Simulation summary

Within DD-PBE0, an O vacancy in amorphous InGaZnO4 of low density (5.53 g/cm³) (mean over sites) (remark: a learned potential made the glass; not checked against measurements; in r2SCAN it would probably ionise first at most sites; a larger cell would probably lower r2SCAN's barrier at most sites) is found to have a lowest single-hop barrier, charge 0, vacancy moving of 1.94 eV. Within hybrid DFT (HSE06), hydrogen-occupied oxygen vacancy (one H) in a-In-Ga-Zn-O, metal atomic ratio In:Ga:Zn = 4:1:1 (mean over 3 sites with 2 In + 1 Ga + 1 Zn around the site) (remark: a learned potential made the glass; not checked against measurements; in r2SCAN it would probably ionise first at some sites) is found to have a smallest single-jump barrier for metal-bonded H to form a hydroxyl group, charge state +1 of 1.30 eV. hydrogen interstitial defect in amorphous In-Ga-Zn oxide of metal composition In:Ga:Zn = 1:2:1 (mean across sites) was studied in HISS (remark: a learned potential made the glass; not checked against measurements; in r2SCAN it would probably ionise first at some sites), where its minimum single-hop migration barrier of H among metal sites, q = -1 equals 0.95 eV. H_O in a-GaZnO (Ga:Zn = 1:5) (mean across sites) was studied in DD-PBE0 (remark: a learned potential made the glass; not checked against measurements), where its smallest single-jump barrier for metal-bonded H to form a hydroxyl group, charge state +1 equals 1.43 eV and its minimum single-hop migration barrier of H among metal sites, q = +1 equals 1.53 eV. interstitial molecular H<sub>2</sub> in amorphous gallium zinc oxide (Ga:Zn = 5:1) (averaged over sites neighbouring voids) was studied in DFT (r2SCAN) (remark: a learned potential made the glass; not checked against measurements), where its lowest elementary-step barrier from H<sub>2</sub> to a metal-bound hydrogen atom and a hydroxyl group in the 0 charge state equals 0.86 eV and its lowest single-hop migration barrier of H<sub>2</sub> in charge state 0 equals 0.91 eV. interstitial H in amorphous In-Ga-Zn oxide (In:Ga:Zn = 3:2:1) (mean over sites) was studied in DFT (r2SCAN) (remark: a learned potential made the glass; not checked against measurements), where its lowest single-hop oxygen-to-oxygen proton migration barrier, charge +1 equals 0.63 eV. Within hybrid DFT (HSE06), O-site vacancy in amorphous quaternary In–Ga–Zn–O, In:Ga:Zn = 2:3:1 (average over 10 sites, each O site surrounded by 1 In + 2 Ga) (remark: a learned potential made the glass; not checked against measurements) is found to have a lowest single-hop barrier, charge +2, vacancy moving of 0.70 eV. Within hybrid DFT (HSE06), a-In-Zn-O (In:Zn = 5:1) containing an H_i defect (mean across sites) (remark: a learned potential made the glass; not checked against measurements) is found to have a lowest single-hop oxygen-to-oxygen proton migration barrier, charge +1 of 0.68 eV. Within hybrid DFT (HSE06), an O vacancy in amorphous In-Ga-Zn oxide (In:Ga:Zn = 1:4:1) (mean over sites) (remark: a learned potential made the glass; not checked against measurements) is found to have a lowest single-hop barrier, charge +2, vacancy moving of 0.75 eV. Within DFT (r2SCAN), the V_O-2H complex in a-InZnO with In:Zn = 2:1 (mean across sites) (remark: a learned potential made the glass; not checked against measurements; in r2SCAN it would probably ionise first at some sites) is found to have a minimum single-hop migration barrier of H among metal sites, q = 0 of 0.85 eV. Within HISS, a-Ga-Zn-O (Ga:Zn = 1:1) containing an H_i defect (mean across sites) (remark: a learned potential made the glass; not checked against measurements; in r2SCAN it would probably ionise first at some sites; a larger cell would probably lower r2SCAN's barrier at some sites) is found to have a smallest single-jump barrier for metal-bonded H to form a hydroxyl group, charge state -1 of 1.66 eV. H_O in a-InGaO (In:Ga = 2:1) (mean across sites) was studied in hybrid DFT (HSE06) (remark: a learned potential made the glass; not checked against measurements; in r2SCAN it would probably ionise first at some sites), where its minimum single-hop migration barrier of H among metal sites, q = +1 equals 1.73 eV and its smallest single-jump barrier for metal-bonded H to form a hydroxyl group, charge state +1 equals 1.27 eV. hydrogen interstitial defect in amorphous In-Ga-Zn oxide of metal composition In:Ga:Zn = 5:1:6 (mean across sites) was studied in HISS (remark: a learned potential made the glass; not checked against measurements; only 8 of 28 sites gave a value; in r2SCAN it would probably ionise first at some sites; a larger cell would probably lower r2SCAN's barrier at most sites), where its smallest single-jump barrier for metal-bonded H to form a hydroxyl group, charge state -1 equals 1.38 eV. Within HISS, interstitial H<sub>2</sub> in a-InGaZnO with In:Ga:Zn = 1:1:2 (averaged over sites neighbouring voids) (remark: a learned potential made the glass; not checked against measurements) is found to have a lowest elementary-step barrier from H<sub>2</sub> to a metal-bound hydrogen atom and a hydroxyl group in the 0 charge state of 0.57 eV and a lowest single-hop migration barrier of H<sub>2</sub> in charge state 0 of 0.93 eV. an O vacancy holding one H in amorphous In-Ga-Zn oxide (In:Ga:Zn = 4:2:3) (mean over sites) was studied in HSE06 (relaxed in HSE06) (remark: a learned potential made the glass; not checked against measurements; in r2SCAN it would probably ionise first at some sites), where its smallest single-jump barrier for metal-bonded H to form a hydroxyl group, charge state +1 equals 1.21 eV and its minimum single-hop migration barrier of H among metal sites, q = +1 equals 1.77 eV. Within DFT (r2SCAN), interstitial H<sub>2</sub> in a-InGaZnO with In:Ga:Zn = 2:1:1 (averaged over sites neighbouring voids) (remark: a learned potential made the glass; not checked against measurements) is found to have a lowest elementary-step barrier from H<sub>2</sub> to a metal-bound hydrogen atom and a hydroxyl group in the 0 charge state of 0.50 eV and a lowest single-hop migration barrier of H<sub>2</sub> in charge state 0 of 0.96 eV. a-In-Zn-O (In:Zn = 1:2) containing an H_i defect (local coordination 2 Zn, mean of 6 sites) was studied in hybrid DFT (HSE06) (remark: a learned potential made the glass; not checked against measurements; in r2SCAN it would probably ionise first at some sites; a larger cell would probably lower r2SCAN's barrier at some sites), where its minimum single-hop migration barrier of H among metal sites, q = -1 equals 0.92 eV. Within DFT (r2SCAN), hydrogen interstitial defect in amorphous In-Ga-Zn oxide of metal composition In:Ga:Zn = 2:1:3 (mean across sites) (remark: a learned potential made the glass; not checked against measurements; in r2SCAN it would probably ionise first at some sites) is found to have a minimum single-hop migration barrier of H among metal sites, q = -1 of 0.75 eV. an O vacancy holding one H in amorphous In-Ga-Zn oxide (In:Ga:Zn = 3:1:1) (mean over 4 sites with 2 In + 2 Zn around the site) was studied in hybrid DFT (HSE06) (remark: a learned potential made the glass; not checked against measurements; in r2SCAN it would probably ionise first at some sites), where its smallest single-jump barrier for metal-bonded H to form a hydroxyl group, charge state +1 equals 1.23 eV and its minimum single-hop migration barrier of H among metal sites, q = +1 equals 1.69 eV. two H trapped at one O vacancy in amorphous In–Ga–Zn–O with an In:Ga:Zn cation ratio of 1:3:2 (mean across sites) was studied in DD-PBE0 (remark: a learned potential made the glass; not checked against measurements), where its minimum single-hop migration barrier of H among metal sites, q = 0 equals 0.72 eV, its lowest single-hop energy barrier to association of two cation-bound H atoms into H<sub>2</sub> at net charge 0 equals 1.48 eV and its minimum single-hop activation energy for 2 M–H → M–H + OH (q = 0) equals 1.54 eV. Within hybrid DFT (HSE06), interstitial H in amorphous In-Ga-Zn oxide (In:Ga:Zn = 1:3:6) (mean over sites) (remark: a learned potential made the glass; not checked against measurements) is found to have a lowest single-hop oxygen-to-oxygen proton migration barrier, charge +1 of 0.72 eV. Within HSE06 (relaxed in HSE06), hydrogen-occupied oxygen vacancy (one H) in a-In-Ga-Zn-O, metal atomic ratio In:Ga:Zn = 2:1:2 (mean across sites) (remark: a learned potential made the glass; not checked against measurements) is found to have a minimum single-hop migration barrier of H among metal sites, q = +1 of 1.74 eV. hydrogen interstitial defect in amorphous In-Ga-Zn oxide of metal composition In:Ga:Zn = 1:1:4 (mean over 5 sites with 3 Zn around the hydroxyl's O) was studied in hybrid DFT (HSE06) (remark: a learned potential made the glass; not checked against measurements), where its lowest single-hop oxygen-to-oxygen proton migration barrier, charge +1 equals 0.60 eV. Within HSE06 (relaxed in HSE06), interstitial H in amorphous In-Ga oxide (In:Ga = 1:2) (mean over sites) (remark: a learned potential made the glass; not checked against measurements; in r2SCAN it would probably ionise first at some sites) is found to have a minimum single-hop migration barrier of H among metal sites, q = -1 of 0.91 eV. Within HSE06 (relaxed in HSE06), interstitial H in non-crystalline In<sub>2</sub>O<sub>3</sub> (mean across sites) (remark: a learned potential made the glass; not checked against measurements) is found to have a lowest single-hop oxygen-to-oxygen proton migration barrier, charge +1 of 0.59 eV. an O vacancy holding two H in amorphous In-Ga oxide (In:Ga = 1:1) (mean over sites) was studied in hybrid DFT (HSE06) (remark: a learned potential made the glass; not checked against measurements), where its minimum single-hop activation energy for 2 M–H → M–H + OH (q = 0) equals 1.35 eV and its minimum single-hop migration barrier of H among metal sites, q = 0 equals 1.18 eV.